## GaAs with 50% GaP, doped with 10^17.25 cm⁻³ Be, grown at 600 °C with anion share 0.4 and 10^−1 bar of hydrogen, annealed at 475 °C
VASP (PBEsol with hybrid band edges) results
log₁₀ of the hole density in cm⁻³: 17.22
log10 of the solid solubility limit in atoms/cm³: 19.03
μ − μ_sat: -0.594 eV

## SnOs3Mg8H18 in Pm-3m
HSE06 results
calculated lowest direct bandgap: 3.36 eV

## Tl8Si3Te4Se6 in C2
r2SCAN+rVV10 results
magnetic moment per atom: 0.00 μ_B/atom

## Rb2CaHf11N16 in P-3m1, gap: HSE06, wavelength: 589, thickness: 500
r2SCAN results
calculated E_P at the smallest direct gap: 0.03 eV

## Al3YC3 in P-31m
r2SCAN results
density: 3.67 g/cc
atomization energy per atom: 5.67 eV atom⁻¹

## AgPdRa2 in Fm-3m
r2SCAN+rVV10 results
calculated VBM–CBM gap: 0.00 eV

## Ru2TbSi2 in I4/mmm
r2SCAN results
surface energy of the most stable facet and termination: 1.19 J/m^2
work function of the most stable termination of the lowest-energy surface: 2.46 eV

## S in Al44Ga4N48
VASP (PBEsol, Makov-Payne) results
(+/−) CTL depth: -0.160 eV
effective correlation energy U_eff: 0.432 eV

## RhLa2(100) in I4/mcm
PBE results
work function φ: 2.47 eV

## AgNaBr2 in R-3m
r2SCAN+rVV10 results
density: 4.90 g/cc
E_hull (compound itself excluded from the hull): 15 meV/atom
atomization energy per atom: 2.92 eV atom⁻¹

## PbPd2Y2Dy3 in I-42m
r2SCAN results
volume: 25.9 A^3/atom

## C-face 3C-SiC(111) with a mixed termination of 1/3 CN, 1/3 NC and 1/3 P under +3% strain
Our DFT code (LDA) results
E_grafting: 0.198 eV per site
ionization potential: 10.1 eV
electron affinity (E_vac − E_C): 8.95 eV

## GaYGeO5 in C2/c
HSE06 results
calculated VBM–CBM gap: 5.03 eV

## RaSeS in C2/m
HSE06 results
calculated VBM–CBM gap: 2.03 eV

## PbBaSi2O6 in P21
HSE06 results
calculated VBM–CBM gap: 4.88 eV

## BaRbH3 in R-3
r2SCAN+rVV10 results
magnetic moment per atom: 0.00 μ_B/atom

## Be4P6N12Se in I-43m
r2SCAN results
volume: 10.5 A^3/atom

## HfPS in P4/nmm
r2SCAN results
density: 8.04 g/cc
atomization energy per atom: 5.53 eV atom⁻¹
density of states at the Fermi level: 0.268 per eV per atom

## InAlS3 in R3m
HSE06 results
calculated VBM–CBM gap: 2.74 eV

## NaB2O2N in Fmm2
r2SCAN+rVV10 results
density: 2.52 g/cc
E_hull (compound itself excluded from the hull): 335 meV/atom
atomization energy per atom: 5.80 eV atom⁻¹

## ordered Ga0.5Al0.5Te0.5Se0.5(010) in Fmmm
r2SCAN+D4 results
ionisation energy: 4.75 eV

## Mn2LaO6 in P-31m
r2SCAN+U results
calculated VBM–CBM gap: 0.00 eV

## Sc3Si5–Si junction (P fraction 1/3 in atomic layer 1, doping density N = 3 × 10²⁰ cm⁻³)
PBEsol results
W_sep: 2.55 J/m^2

## Pt(111) with a lattice strain of −2%
RPBE with the computational hydrogen electrode results
ORR overpotential η_ORR: 0.470 V

## NbN in Fm-3m
r2SCAN results
formation enthalpy: -1.11 eV atom⁻¹
measured: NbN (hexagonal): formation enthalpy -56.8 kcal/mol

## PbCdB2O6 in R-3
HSE06 results
calculated lowest direct bandgap: 3.44 eV

## Y2CdO4 in Fd-3m
r2SCAN results
volume: 15.4 A^3/atom

## half-Heusler NiMnSb(110)
learned potential, on a structure that it relaxed and DFT didn't results
MLIP adsorption energy of C (MLIP-relaxed structure, no DFT relaxation): 2.96 eV
MLIP adsorption energy of O (MLIP-relaxed structure, no DFT relaxation): -0.15 eV
E_ads(C) − E_ads(O) from an MLIP (MLIP-relaxed structure, no DFT relaxation): 3.10 eV

## BP, doped with 10^19 cm⁻³ Be, grown at 1100 °C with anion share 0.2
VASP (PBEsol) results
log₁₀ of the hole density in cm⁻³: 18.87
E_A − E_V: 0.0710 eV
μ − μ_sat: -0.327 eV

## IrTlS2 in R-3m
r2SCAN+rVV10 results
density: 9.49 g/cc
E_hull (compound itself excluded from the hull): 39 meV/atom
atomization energy per atom: 4.47 eV atom⁻¹

## Ir5Sr2B4 in Fmmm
r2SCAN results
formation enthalpy: -0.65 eV atom⁻¹

## HfNI in R-3m, (0001) surface
band alignment in G0W0 (on r2SCAN's bands) results
ionization energy (G0W0): 6.31 eV
one-shot GW electron affinity at the most stable facet: 3.95 eV